{"compound": "YMn2PN (100)", "space_group": "Cmcm, #63", "system": "film thickness 7.1 Å", "method": "r2SCAN", "density of electronic states g(E) within roughly 0.2 eV on either side of the Fermi level [states/eV per atom]": 0.486, "spin polarization near the Fermi level [%]": -6.61, "largest on-site spin moment [μ_B]": 3.197}